First-principles data

a collision-limit estimate on ωB97M(2)//PBE0-D3(BJ) gives the gas-phase reaction RuCpH(CO)2 → RuCpH(CO) + CO (remark: not checked against measurements) a log10 of an upper bound on the high-pressure rate constant in s⁻¹ (200 °C) of -8.8, a log10 of an upper bound on the high-pressure rate constant in s⁻¹ (300 °C) of -4.1 and a log10 of an upper bound on the high-pressure rate constant in s⁻¹ (400 °C) of -0.8.
DFT-r2SCAN gives bulk GaAs (F-43m) in which 3.12% of the gallium sites are occupied by magnesium (impurity density 6.9×10²⁰ cm⁻³) (periodic dopants in charge state q = 0, undoped lattice parameters from r2SCAN, w/o SOC) (remark: the same calculation in HSE06 missed its lab check) a rise of the absorption edge of 0.422 eV, an optical effective mass of the holes of 0.427 m_e and a unscreened plasma energy of 1.49 eV.
r²SCAN+rVV10 with HSE06 band edges predicts that a C substitutional on Mo (CMo) in 3R-MoS2 [R3m] has a highest stable charge of 0.00 e and a lowest stable charge of -2 e.
rev-vdW-DF2//r²SCAN+rVV10 gives HfCl4 adsorbed on a full inhibitor layer of acetylacetone (enol) (bound by Hacac → C5H7O2* + ½ H2; 3.3 per nm²), less one molecule per cell, on bare Mo(110) (1.54 nm² cell) (remark: not checked against measurements) a molecular adsorption energy (negative if bound) of -1.25 eV.
RPBE//rev-vdW-DF2 predicts that SiCl2I2_ads → SiClI2_ads + Cl_ads on silicon-terminated CoSi2(111) (remark: not checked against measurements) has a reaction energy (each species adsorbed separately) of -0.49 eV.
scalar-relativistic Hartree-Fock gives the Mn + Zn system (two neutral atoms in free space) (energies in the center-of-mass system, collision at zero impact parameter, lowest state found) (remark: not checked against measurements) a distance of closest approach (at 1000 eV) of 0.528 Å and a distance of closest approach (at 3000 eV) of 0.3743 Å.
optB88-vdW//rev-vdW-DF2 predicts that Si3H8 adsorbed on Si-terminated Mo3Si(110) (remark: the same calculation in rev-vdW-DF2 missed its lab check on binding energies) has a harmonic free energy of adsorption at 10 Pa (200 °C) of -0.50 eV, a harmonic free energy of adsorption at 10 Pa (300 °C) of -0.20 eV and a harmonic free energy of adsorption at 10 Pa (400 °C) of 0.11 eV.
B2GP-PLYP-D3(BJ)//ωB97X-D3(BJ) predicts that the gas-phase dissociative ionization e⁻ + Hf(CF3)Cl3 → Hf(CF3)Cl2⁺ (rearranged) + Cl + 2 e⁻ (remark: not checked against measurements) has a thermochemical threshold energy at 0 K of 11.00 eV.
DFT-r2SCAN gives an In atom (bonded to 6 O; 2.97 Å from the defect) at an O vacancy holding two H (charge +2; as one H on metal and a hydroxyl; the missing O was bonded to 3 In; nearest metals In at 2.0 Å, In at 2.3 Å, In at 2.6 Å, In at 2.9 Å and In at 3.3 Å) in amorphous 5:1:6 indium-gallium-zinc oxide (remark: such values missed their lab check, which had only other elements; a learned potential made the glass) a quadrupole coupling C_Q of ¹¹⁵In of 133 MHz and a field-gradient asymmetry η of 0.56.
r²SCAN+rVV10//rev-vdW-DF2 gives the MoSi2(110) surface step MoF4(a) → MoF3(a) + F(a) (tetragonal phase, Mo/Si-terminated) (remark: this method puts whole depositions too far uphill) a reaction energy (each species adsorbed separately) of -0.02 eV.
r²SCAN+rVV10 gives a C atom (in C4H12NSi; bonded to 3 H and Si; one of 2 alike) of reacted SiMe3(NMe2) (split into C4H12NSi (on Ir and O) and CH3 (on O)) on Ir(111) with one fcc-bound O atom per four top-layer Ir atoms (2×2 periodicity) (θ = 0.98 nm⁻²) (remark: other products may be lower) a bond length C-H of 1.09 Å, a bond length C-Si of 1.85 Å and a height above the adsorbate-free surface's top heavy atom of 2.2 Å.
r²SCAN+rVV10 predicts that the reaction AsH3(g) → AsH2* + H* (dissociative adsorption) at the two atoms of one dimer (bare Si and bare Si) on clean silicon (001) 2×1 surface with one carbon atom just beneath the site (2.36 nm² supercell) has a length of the new As-Si bond in the product of 2.38 Å and a length of the new H-Si bond in the product of 1.49 Å.